## hydroxylated (111) surface of bixbyite-type In2O3 with a bridging OH coverage of 3.4 nm⁻², N atom (in NH2; bonded to 2 H, and to 2 In of the surface) of the adsorbed product of the step OH* + NH3 → NH2* + H2O, 0.56 nm⁻² coverage
r2SCAN ΔSCF on r2SCAN+rVV10 geometries results
remark: the product may have lower forms
binding energy E_b of the nitrogen 1s level with respect to the vacuum level of the surface without adsorbates (calibrated to one measured line): 402.32 eV

## bare α-Al2O3(0001), N atom (bonded to 2 C and Ta, and to Al of the surface; N-C 1.48 to 1.49 Å, N-Ta 2.44 Å, N-surface Al 1.94 Å) of intact adsorbed Ta(NMe2)5, coverage 0.73 per nm²
HSE06 ΔSCF on r2SCAN+rVV10 geometries results
remark: its lab check passed, but had no case like this; partly dissociated, with a bond stretched by over 18%; at best metastable, as a reacted form is lower
binding energy E_b of the nitrogen 1s level with respect to the vacuum level of the surface without adsorbates (calibrated to one measured line): 403.51 eV

## pristine tantalum (110) substrate, N atom (bonded to 2 C and Hf) of intact adsorbed HfCp(NMe2)3, 0.81 nm⁻² coverage
r2SCAN ΔSCF on r2SCAN+rVV10 geometries results
remark: its lab check passed, but had no case like this; partly dissociated, with a bond stretched by over 18%; the hole is probably overscreened in this small cell; a charge-transfer final state, so the main line may lie higher
N 1s core-level binding energy relative to E_F (calibrated against one experimental peak): 398.24 eV

## clean (10-10) surface of wurtzite ZnO, N atom (in C6H18N3Sn; bonded to 2 C and Sn) of the adsorbed product of the step Sn(NMe2)4 → Sn(NMe2)3* + NMe2*, 0.75 nm⁻² coverage
PBEsol ΔSCF on r2SCAN+rVV10 geometries results
remark: its lab check passed, but had no case like this; the product may have lower forms
binding energy E_b of the nitrogen 1s level with respect to the vacuum level of the surface without adsorbates (calibrated to one measured line): 403.51 eV

## (NH2 + H)/Si(100)-(2×1) (one pair per dimer, all NH2 on one side of the row), surface N atom (bonded to 2 H and Si, and to B of the adsorbate; level with the adsorbate-free surface's top heavy atom) beside intact adsorbed BF3, 0.85 nm⁻² coverage
PBEsol ΔSCF on r2SCAN+rVV10 geometries results
remark: its lab check passed, but had no case like this
binding energy E_b of the nitrogen 1s level with respect to the vacuum level of the surface without adsorbates (calibrated to one measured line): 404.28 eV

## amino-functionalized (001) facet of monoclinic-phase HfO2, carrying 3.8 NH2 bridges and 3.8 OH bridges per nm², surface N atom (bonded to 2 H, and to O of the adsorbate; donating an H bond to O; 2.0 Å above the adsorbate-free surface's top heavy atom) beside reacted O3 (split into HO2 (with H from the slab, on Hf) and H2NO (with NH2 from the slab, with no bond to the surface)), 0.95 nm⁻² coverage
r2SCAN ΔSCF on r2SCAN+rVV10 geometries results
remark: its lab check passed, but had no case like this; the surface is metastable, as it has a lower form; other products may be lower; less sure, as electrons probably drifted into a level that the hole pulls down
binding energy E_b of the nitrogen 1s level with respect to the vacuum level of the surface without adsorbates (calibrated to one measured line): 406.88 eV

## Ru(0001) surface with a 1/4 ML p(2×2) oxygen adlayer in hcp hollow sites, N atom (bonded to O and Co) of intact adsorbed Co(CO)3(NO), 0.99 nm⁻² coverage
PBEsol ΔSCF on r2SCAN+rVV10 geometries results
remark: its lab check passed, but had no case like this
N 1s core-level binding energy relative to E_F (calibrated against one experimental peak): 400.43 eV

## bare β-Si3N4(0001), N atom (bonded to C and Ta) of intact adsorbed Ta(NtBu)(NEt2)3, coverage 0.67 per nm²
HSE06 ΔSCF on r2SCAN+rVV10 geometries results
remark: its lab check passed, but had no case like this; the surface is metastable, as it has a lower form
binding energy E_b of the nitrogen 1s level with respect to the vacuum level of the surface without adsorbates (calibrated to one measured line): 403.12 eV
N 1s core-level shift with respect to the substrate line: 0.46 eV

## α-cristobalite SiO2 (101) with silanol number α_OH = 4.9 nm⁻² (single silanols), N atom (in a molecule with no bond to the surface; bonded to 2 C and Si; accepting an H bond from O; one of 2 alike) of intact adsorbed SiH2(NMe2)2, 0.61 nm⁻² coverage
PBEsol ΔSCF on r2SCAN+rVV10 geometries results
remark: its lab check passed, but had no case like this
binding energy E_b of the nitrogen 1s level with respect to the vacuum level of the surface without adsorbates (calibrated to one measured line): 404.82 eV

## clean NiSi(010) (Pnma setting, b the shortest axis), N atom (bonded to 2 C and W, and to Si of the surface; one of 2 alike) of intact adsorbed W(NtBu)2(NMe2)2, 0.44 nm⁻² coverage
RPBE ΔSCF on r2SCAN+rVV10 geometries results
remark: its lab check passed, but had no case like this; the thin slab distorts; the surface is metastable, as it has a lower form; partly dissociated, with a bond stretched by over 18%
N 1s core-level binding energy relative to E_F (calibrated against one experimental peak): 399.19 eV

## hydroxyl-covered monoclinic ZrO2(-111) with a bridging OH density of 4.5 × 10¹⁴ cm⁻², N atom (bonded to H and 2 C; donating an H bond to O) of intact adsorbed pyrrole, 0.75 nm⁻² coverage
r2SCAN ΔSCF on r2SCAN+rVV10 geometries results
remark: its lab check passed, but had no case like this
binding energy E_b of the nitrogen 1s level with respect to the vacuum level of the surface without adsorbates (calibrated to one measured line): 404.79 eV

## Ir(111), with a quarter layer of O in fcc hollows (2×2), N atom (bonded to H and 2 C, and to Ir of the surface) of intact adsorbed HNEtMe, coverage 0.98 per nm²
r2SCAN ΔSCF on r2SCAN+rVV10 geometries results
remark: its lab check passed, but had no case like this
N 1s core-level binding energy relative to E_F (calibrated against one experimental peak): 399.64 eV

## amorphous InGaZnO4 with 6.9 OH per nm², N atom (in C8H23N2Si; bonded to 2 C and Si, and to Ga of the surface) of reacted SiH2(NEt2)2 (turned into C8H23N2Si (with H from the slab, on Ga and O)), coverage 0.43 per nm²
PBEsol ΔSCF on r2SCAN+rVV10 geometries results
remark: its lab check passed, but had no case like this; one small patch, and a learned potential made the glass; the surface is metastable, as it has a lower form; other products may be lower
binding energy E_b of the nitrogen 1s level with respect to the vacuum level of the surface without adsorbates (calibrated to one measured line): 403.81 eV

## pristine copper (100) substrate, N atom (in H3N2; bonded to 2 H and N, and to Cu of the surface) of the adsorbed product of the step N2H4 → NHNH2* + H* (N2H4 dissociates at a bond to H), 0.99 nm⁻² coverage
PBEsol ΔSCF on r2SCAN+rVV10 geometries results
remark: the product may have lower forms
N 1s core-level binding energy relative to E_F (calibrated against one experimental peak): 400.38 eV

## pristine AlN(10-10), surface N atom (bonded to 3 Al, and to W of the adsorbate; 0.1 Å above the adsorbate-free surface's top heavy atom; one of 2 alike) beside reacted W(NtBu)2(NMe2)2 (split into C10H24N3W (on Al and N) and C2H6N (on Al)), 0.59 nm⁻² coverage
HSE06 ΔSCF on r2SCAN+rVV10 geometries results
remark: its lab check passed, but had no case like this; other products may be lower
binding energy E_b of the nitrogen 1s level with respect to the vacuum level of the surface without adsorbates (calibrated to one measured line): 401.34 eV
N 1s core-level shift with respect to the substrate line: 0.22 eV

## TiN(111) with a complete NH monolayer at the would-be N positions, surface N atom (bonded to 3 Ti, and to Si of the adsorbate; 0.1 Å above the adsorbate-free surface's top heavy atom) beside the adsorbed product of the step N-H* + SiH2(NEt2)2 → N-SiH2(NEt2)* + HNEt2, 1.08 nm⁻² coverage
PBEsol ΔSCF on r2SCAN+rVV10 geometries results
remark: its lab check passed, but had no case like this; an idealized termination; the product may have lower forms
N 1s core-level binding energy relative to E_F (calibrated against one experimental peak): 396.59 eV
N 1s core-level shift with respect to the substrate line: -0.84 eV

## hydroxylated β-Ga2O3(010), with 5.8 terminal OH and 5.8 bridging OH per nm², N atom (in C8H26HfN4; bonded to H, 2 C and Hf; donating an H bond to O; one of 2 alike) of reacted Hf(NMe2)4 (turned into C8H26HfN4 (with H2 from the slab, on O)), coverage 0.73 per nm²
r2SCAN ΔSCF on r2SCAN+rVV10 geometries results
remark: its lab check passed, but had no case like this; other products may be lower
binding energy E_b of the nitrogen 1s level with respect to the vacuum level of the surface without adsorbates (calibrated to one measured line): 404.69 eV

## a-Si2N2O with 1.7 NH2/nm², 3.4 OH/nm² and 3.4 NH/nm², N atom (bonded to 2 C and Hf; accepting an H bond from N; one of 4 alike) of intact adsorbed Hf(NMe2)4, 0.85 nm⁻² coverage
PBEsol ΔSCF on r2SCAN+rVV10 geometries results
remark: its lab check passed, but had no case like this; one small patch, and a learned potential made the glass; the surface is metastable, as it has a lower form
binding energy E_b of the nitrogen 1s level with respect to the vacuum level of the surface without adsorbates (calibrated to one measured line): 402.68 eV
N 1s core-level shift with respect to the substrate line: 0.39 eV

## (100) surface of Si0.5Ge0.5 with each dimer capped by OH at silicon and H at germanium, the groups alternating sides along the row, N atom (in C8H26N4Sn; bonded to H, 2 C and Sn; donating an H bond to O; N-C 1.47 Å, N-Sn 2.44 Å) of reacted Sn(NMe2)4 (turned into C8H26N4Sn (with H2 from the slab, on Ge)), 0.82 nm⁻² coverage
PBEsol ΔSCF on r2SCAN+rVV10 geometries results
remark: its lab check passed, but had no case like this; one random arrangement of the alloy; other products may be lower
binding energy E_b of the nitrogen 1s level with respect to the vacuum level of the surface without adsorbates (calibrated to one measured line): 404.32 eV

## clean Ge(100)-p(2×2) with buckled dimers, N atom (bonded to 2 C and Zr) of intact adsorbed ZrCp(NMe2)3, 0.78 nm⁻² coverage
PBEsol ΔSCF on r2SCAN+rVV10 geometries results
remark: its lab check passed, but had no case like this; less sure, as electrons probably drifted into a level that the hole pulls down
binding energy E_b of the nitrogen 1s level with respect to the vacuum level of the surface without adsorbates (calibrated to one measured line): 404.09 eV